Computed values

Task: estimate the r2SCAN result for a sheet of InSb2Te4 in R-3m (2 layers).
Answer: electron work function 4.59 eV

Q: What does PBEsol give for the (101) surface of NbSn2 in I4/mcm (4.3 Å film)?
A: The electron work function is 4.36 eV.